DFT results

Formula	Case	Theory	Remark	Quadrupole coupling C_Q of ¹⁷O [MHz]	Field-gradient asymmetry η
indium gallium oxide (amorphous, 1 In per 1 Ga)	O atom (bonded to 3 In and 1 Ga at 2.09 to 2.51 Å), quenched structure 8, no defects	r2SCAN	such values missed their lab check; a learned potential made the glass	-3.62	0.24